At the HSE06 on r2SCAN geometries level, an O atom (bonded to 4 In; to 3 In and 1 Zn without the defect; 3.95 Å from the defect) at interstitial H (charge +1; as a hydroxyl; nearest metals Zn at 2.4 Å, In at 2.7 Å, In at 2.9 Å, In at 2.9 Å and In at 2.9 Å) in a-In–Ga–Zn–O with cation ratio In:Ga:Zn = 5:1:3 (remark: such values missed their lab check; a learned potential made the glass; includes a lasting rearrangement of the glass) shows a nuclear quadrupole coupling constant C_Q of ¹⁷O of 2.38 MHz.
At the HSE06 on r2SCAN geometries level, an O atom (bonded to 1 In and 2 Ga; 3.20 Å from the defect) at an O vacancy holding one H (charge -1; as H on metal; the missing O was bonded to 2 In and 1 Ga; nearest metals Ga at 2.1 Å, Ga at 2.3 Å, In at 2.6 Å, In at 2.8 Å and In at 3.5 Å) in am-InGaZnO4 (remark: such values missed their lab check; a learned potential made the glass; it may ionize in a larger cell; metals trap two of the electrons, and in HSE06 such forms are almost never as stable as charge +1) shows a nuclear quadrupole coupling constant C_Q of ¹⁷O of 4.36 MHz.
According to LAK on r2SCAN geometries, an O atom (bonded to 3 Ga at 1.85 to 1.98 Å) in amorphous Ga-Zn oxide (Ga:Zn = 5:1) (defect-free, quenched sample 1) (remark: such values missed their lab check; a learned potential made the glass; the sign means little, as η is near 1) has a nuclear quadrupole coupling constant C_Q of ¹⁷O of -3.98 MHz.
According to r2SCAN with semicore states, an O atom (bonded to 3 In and 1 Zn at 2.08 to 2.35 Å) in amorphous indium zinc oxide with an atomic In:Zn ratio of 5:1 (defect-free, quenched sample 2) (remark: such values missed their lab check; a learned potential made the glass; the sign means little, as η is near 1) has a nuclear quadrupole coupling constant C_Q of ¹⁷O of 2.25 MHz.
According to HSE06 on r2SCAN geometries, an O atom (bonded to 1 In, 1 Ga and 1 Zn; 2.66 Å from the defect) at interstitial H (charge -1; as a hydroxyl; nearest metals Zn at 2.4 Å, Ga at 2.9 Å, In at 2.9 Å, In at 2.9 Å and In at 3.0 Å) in a-In–Ga–Zn–O with cation ratio In:Ga:Zn = 2:1:1 (remark: such values missed their lab check; a learned potential made the glass; it may ionize in a larger cell; metals trap two of the electrons, and in HSE06 such forms are almost never as stable as charge +1) has a nuclear quadrupole coupling constant C_Q of ¹⁷O of 5.82 MHz.
According to DFT (r2SCAN), an O atom (bonded to 2 In and 2 Zn at 2.01 to 2.25 Å) in a-In–Ga–Zn–O with cation ratio In:Ga:Zn = 1:3:6 (defect-free, quenched sample 4) (remark: such values missed their lab check; a learned potential made the glass) has a nuclear quadrupole coupling constant C_Q of ¹⁷O of -1.48 MHz and an asymmetry parameter of the nuclear quadrupole interaction of 0.40.
At the HSE06 on r2SCAN geometries level, an O atom (bonded to 2 In and 2 Zn; 3.25 Å from the defect) at an O vacancy (charge 0; the missing O was bonded to 2 In and 2 Zn; nearest metals Zn at 1.6 Å, In at 2.0 Å, Zn at 2.2 Å, In at 2.6 Å and Zn at 2.7 Å) in amorphous indium zinc oxide with an atomic In:Zn ratio of 1:3 (remark: such values missed their lab check; a learned potential made the glass; it may ionize in a larger cell) shows a nuclear quadrupole coupling constant C_Q of ¹⁷O of 3.26 MHz.
According to LAK on r2SCAN geometries, an O atom (bonded to 1 In and 2 Ga; 2.68 Å from the defect) at an O vacancy holding two H (charge 0; as two H on metals; the missing O was bonded to 1 In, 2 Ga and 1 Zn; nearest metals Zn at 1.9 Å, Ga at 2.0 Å, In at 2.2 Å, Ga at 3.0 Å and Ga at 3.2 Å) in a-In–Ga–Zn–O with cation ratio In:Ga:Zn = 1:2:1 (remark: such values missed their lab check; a learned potential made the glass; includes a lasting rearrangement of the glass) has a nuclear quadrupole coupling constant C_Q of ¹⁷O of 5.10 MHz.
At the DFT (r2SCAN) level, an O atom (bonded to 3 In at 2.11 to 2.19 Å) in am-In2O3 (defect-free, quenched sample 2) (remark: such values missed their lab check; a learned potential made the glass) shows a nuclear quadrupole coupling constant C_Q of ¹⁷O of 4.17 MHz and an asymmetry parameter of the nuclear quadrupole interaction of 0.22.
According to HSE06 on r2SCAN geometries, an O atom (bonded to 4 In and 1 Zn; 3.77 Å from the defect) at interstitial H (charge +1; as a hydroxyl; nearest metals In at 2.7 Å, Ga at 2.7 Å, In at 2.7 Å, In at 2.8 Å and In at 2.9 Å) in a-In–Ga–Zn–O with cation ratio In:Ga:Zn = 4:1:1 (remark: such values missed their lab check; a learned potential made the glass) has a nuclear quadrupole coupling constant C_Q of ¹⁷O of 0.88 MHz.
According to LAK on r2SCAN geometries, an O atom (bonded to 1 In and 2 Ga; to 1 In, 2 Ga and 1 Zn without the defect; 3.82 Å from the defect) at an O vacancy (charge +2; the missing O was bonded to 1 In and 2 Ga; nearest metals In at 2.2 Å, Ga at 2.2 Å, Ga at 2.3 Å, In at 3.4 Å and Zn at 3.4 Å) in a-In–Ga–Zn–O with cation ratio In:Ga:Zn = 2:3:1 (remark: such values missed their lab check; a learned potential made the glass) has a nuclear quadrupole coupling constant C_Q of ¹⁷O of 2.93 MHz.
At the DFT (r2SCAN) level, an O atom (bonded to 1 In and 3 Zn; 3.88 Å from the defect) at interstitial H (charge +1; as a hydroxyl; nearest metals Zn at 2.6 Å, In at 2.6 Å, In at 2.8 Å, Zn at 2.8 Å and Ga at 3.0 Å) in a-In–Ga–Zn–O with cation ratio In:Ga:Zn = 1:1:2 (remark: such values missed their lab check; a learned potential made the glass) shows a nuclear quadrupole coupling constant C_Q of ¹⁷O of -1.54 MHz and an asymmetry parameter of the nuclear quadrupole interaction of 0.34.
At the HSE06 on r2SCAN geometries level, an O atom (bonded to 1 In, 1 Ga and 2 Zn; 3.65 Å from the defect) at interstitial H (charge +1; as a hydroxyl; nearest metals In at 2.6 Å, In at 2.7 Å, In at 2.7 Å, Zn at 2.9 Å and Ga at 3.0 Å) in amorphous In-Ga-Zn oxide (In:Ga:Zn = 3:1:2) (remark: such values missed their lab check; a learned potential made the glass; the structure isn't a minimum in HSE06) shows a nuclear quadrupole coupling constant C_Q of ¹⁷O of 3.67 MHz.
According to DFT (r2SCAN), an O atom (bonded to 1 In, 1 Ga and 1 Zn at 1.83 to 2.10 Å) in a-In–Ga–Zn–O with cation ratio In:Ga:Zn = 2:2:1 (defect-free, quenched sample 2) (remark: such values missed their lab check; a learned potential made the glass) has a nuclear quadrupole coupling constant C_Q of ¹⁷O of 3.67 MHz and an asymmetry parameter of the nuclear quadrupole interaction of 0.54.
According to DFT (r2SCAN), an O atom (bonded to 1 Ga and 3 Zn; 3.98 Å from the defect) at interstitial H (charge -1; as a hydroxyl; nearest metals Ga at 2.4 Å, Ga at 2.5 Å, Zn at 2.5 Å, Ga at 2.7 Å and Ga at 2.9 Å) in amorphous gallium zinc oxide with an atomic Ga:Zn ratio of 1:1 (remark: such values missed their lab check; a learned potential made the glass; metals trap two of the electrons, and in HSE06 such forms are almost never as stable as charge +1; includes a lasting rearrangement of the glass) has a nuclear quadrupole coupling constant C_Q of ¹⁷O of 2.19 MHz and an asymmetry parameter of the nuclear quadrupole interaction of 0.23.
At the DFT (r2SCAN) level, an O atom (bonded to 4 Zn; 3.12 Å from the defect) at an O vacancy (charge +2; the missing O was bonded to 1 Ga and 3 Zn; nearest metals Ga at 2.1 Å, Zn at 2.2 Å, Zn at 2.4 Å, Zn at 3.1 Å and Zn at 3.1 Å) in amorphous Ga-Zn oxide (Ga:Zn = 1:2) (remark: such values missed their lab check; a learned potential made the glass) shows a nuclear quadrupole coupling constant C_Q of ¹⁷O of 3.28 MHz and an asymmetry parameter of the nuclear quadrupole interaction of 0.47.
According to DFT (r2SCAN), an O atom (bonded to 4 In at 2.13 to 2.56 Å) in a-In–Ga–Zn–O with cation ratio In:Ga:Zn = 5:1:6 (defect-free, quenched sample 1) (remark: such values missed their lab check; a learned potential made the glass) has a nuclear quadrupole coupling constant C_Q of ¹⁷O of 4.19 MHz and an asymmetry parameter of the nuclear quadrupole interaction of 0.13.
According to LAK on r2SCAN geometries, an O atom (bonded to 1 In and 2 Zn; 2.93 Å from the defect) at an O vacancy holding one H (charge -1; as H on metal; the missing O was bonded to 2 In and 1 Zn; nearest metals In at 1.9 Å, Zn at 2.1 Å, In at 2.2 Å, In at 3.2 Å and Zn at 3.6 Å) in amorphous In-Zn oxide (In:Zn = 1:1) (remark: such values missed their lab check; a learned potential made the glass; the structure isn't a minimum in HSE06; it may ionize in a larger cell; metals trap two of the electrons, and in HSE06 such forms are almost never as stable as charge +1) has a nuclear quadrupole coupling constant C_Q of ¹⁷O of 3.94 MHz.
At the r2SCAN with semicore states level, an O atom (bonded to 2 In and 2 Zn at 1.96 to 2.13 Å) in a-In–Ga–Zn–O with cation ratio In:Ga:Zn = 1:1:4 (defect-free, quenched sample 1) (remark: such values missed their lab check; a learned potential made the glass; the sign means little, as η is near 1) shows a nuclear quadrupole coupling constant C_Q of ¹⁷O of 2.88 MHz.
According to LAK on r2SCAN geometries, an O atom (bonded to 3 In and 1 Ga at 2.00 to 2.40 Å) in amorphous indium gallium oxide with an atomic In:Ga ratio of 1:1 (defect-free, quenched sample 2) (remark: such values missed their lab check; a learned potential made the glass) has a nuclear quadrupole coupling constant C_Q of ¹⁷O of 2.95 MHz.
According to LAK on r2SCAN geometries, an O atom (bonded to 3 In and 1 Ga; to 2 In and 1 Ga without the defect; 2.34 Å from the defect) at an O vacancy holding two H (charge +2; as one H on metal and a hydroxyl; the missing O was bonded to 1 In and 3 Zn; nearest metals Zn at 1.7 Å, Zn at 2.2 Å, Zn at 2.2 Å, In at 2.5 Å and Zn at 3.0 Å) in a-In–Ga–Zn–O with cation ratio In:Ga:Zn = 2:1:3 (remark: such values missed their lab check; a learned potential made the glass) has a nuclear quadrupole coupling constant C_Q of ¹⁷O of 2.59 MHz.
At the LAK on r2SCAN geometries level, an O atom (bonded to 3 Ga; 3.72 Å from the defect) at an O vacancy holding one H (charge -1; as H on metal; the missing O was bonded to 3 Ga; nearest metals Ga at 1.7 Å, Ga at 1.9 Å, Ga at 2.2 Å, Ga at 2.7 Å and Ga at 3.2 Å) in am-Ga2O3 (remark: such values missed their lab check; a learned potential made the glass; metals trap two of the electrons, and in HSE06 such forms are almost never as stable as charge +1) shows a nuclear quadrupole coupling constant C_Q of ¹⁷O of 7.14 MHz.
At the LAK on r2SCAN geometries level, an O atom (bonded to 2 In and 1 Zn at 1.99 to 2.05 Å) in amorphous indium zinc oxide with an atomic In:Zn ratio of 2:1 (defect-free, quenched sample 1) (remark: such values missed their lab check; a learned potential made the glass) shows a nuclear quadrupole coupling constant C_Q of ¹⁷O of 4.15 MHz.
At the HSE06 on r2SCAN geometries level, an O atom (bonded to 1 In, 1 Ga and 1 Zn; to 1 In, 2 Ga and 1 Zn without the defect; 2.94 Å from the defect) at an O vacancy (charge +2; the missing O was bonded to 1 In, 1 Ga and 2 Zn; nearest metals Zn at 2.1 Å, In at 2.5 Å, Ga at 2.6 Å, Zn at 2.7 Å and Zn at 3.5 Å) in amorphous In-Ga-Zn oxide (In:Ga:Zn = 4:2:3) (remark: such values missed their lab check; a learned potential made the glass; includes a lasting rearrangement of the glass) shows a nuclear quadrupole coupling constant C_Q of ¹⁷O of 5.15 MHz.
At the LAK on r2SCAN geometries level, an O atom (bonded to 1 Ga and 3 Zn; to 1 Ga and 2 Zn without the defect; 2.72 Å from the defect) at an O vacancy holding one H (charge -1; as H on metal; the missing O was bonded to 1 Ga and 2 Zn; nearest metals Zn at 1.8 Å, Zn at 2.1 Å, Zn at 2.7 Å, Zn at 2.7 Å and Ga at 2.9 Å) in amorphous gallium zinc oxide with an atomic Ga:Zn ratio of 1:5 (remark: such values missed their lab check; a learned potential made the glass; metals trap two of the electrons, and in HSE06 such forms are almost never as stable as charge +1) shows a nuclear quadrupole coupling constant C_Q of ¹⁷O of 2.44 MHz.
At the HSE06 on r2SCAN geometries level, an O atom (bonded to 4 In; 3.40 Å from the defect) at an O vacancy (charge 0; the missing O was bonded to 3 In; nearest metals In at 1.8 Å, In at 2.2 Å, In at 2.3 Å, In at 2.8 Å and Ga at 3.8 Å) in amorphous In-Ga oxide (In:Ga = 3:1) (remark: such values missed their lab check; a learned potential made the glass) shows a nuclear quadrupole coupling constant C_Q of ¹⁷O of 2.15 MHz.